Computed values

## amorphous Ga-Zn oxide (Ga:Zn = 1:5), H atom (neighbours Ga at 1.59 Å (which has 3 O), Zn at 1.77 Å (3 O); nearest O at 2.73 and 2.84 Å) at an O vacancy holding two H (charge 0; as two H on metals; the missing O was bonded to 2 Ga and 1 Zn; nearest metals Ga at 1.7 Å, Zn at 1.9 Å, Ga at 2.9 Å, Zn at 3.4 Å and Zn at 3.6 Å)
HSE06 on r2SCAN geometries results
remark: such values missed their lab check, which had only other elements; a learned potential made the glass; includes a lasting rearrangement of the glass
quadrupole coupling C_Q of ²H: 0.093 MHz
field-gradient asymmetry η: 0.15